First-principles data

| crystal | symmetry | case | functional | remark | effective activation energy for Si vacancy-mediated diffusion along the a axis at 300 °C (formation + migration) [eV] | effective activation energy for diffusion along a via the Hf antisite-vacancy pair at 300 °C (formation + migration) [eV] | total effective diffusion barrier (formation + migration) for Si_i along [100] at 300 °C [eV] |
|---|---|---|---|---|---|---|---|
| hafnium monosilicide (HfSi) | Pnma, no. 62 | Hf excess of 0.2 at.% | PBEsol + dilute-defect thermodynamics | the same calculation in r2SCAN missed its lab check on diffusion in compounds | 3.84 | 3.53 | 7.66 |